crystal  symmetry  system  functional  remark  result
a-SiO2 capped with 2.1 trimethylsiloxy and 2.1 OH groups per nm²  -  Br atom (bonded to Hf; Br-Hf 2.56 Å; one of 2 alike) of intact adsorbed HfBr4, coverage 0.69 per nm²  PBEsol ΔSCF on r2SCAN+rVV10 geometries  not checked against measurements; one small patch, and a learned potential made the glass; the surface is metastable, as it has a lower form  core-level Br 3d5/2 binding-energy shift (relative to Br bonded to Hf in gaseous HfBr4) -2.79 eV
o-HfO2  Pca2_1  lanthanum substitutional on hafnium  HSE06 hybrid DFT  less sure for a partly filled d or f shell; a charge may not be stable; the carriers may be the host's own; the host's gap may be too narrow; not checked against measurements  transition level above valence band (+1/0) 0.64 eV